DFT results

DFT-r2SCAN gives tetragonal CmTeF (P4/nmm, #129) an in-plane electron effective mass m*ab of 0.41 m₀ and an electron effective mass along c of 1.5 m₀. DFT-r2SCAN gives Mg2Se3O8 (C2/c) an electron effective mass at 2° from [10−1] of 0.56 m₀, an electron effective mass along [010] of 3.4 m₀ and an electron effective mass at 3° from [101] of 15 m₀. r²SCAN+rVV10 gives rhombohedral Ba2P2Se6 (barium hexaselenohypodiphosphate) (R-3, #148) an in-plane electron effective mass m*ab of 0.34 m₀ and an electron effective mass along c of 0.47 m₀. DFT-r2SCAN gives hexagonal KTlSc2S4 (P-6m2, #187) an in-plane electron effective mass m*ab of 0.74 m₀ and an electron effective mass along c of 2.5 m₀.